Calculated properties

At the r2SCAN meta-GGA level, ScZr₂W₆ (P3̄m1, no. 164) shows a density of 13.29 g/cm³, an energy above competing phases of 29 meV/atom, a cohesive energy of 7.08 eV/atom and a states at Fermi level of 0.69 per eV per atom.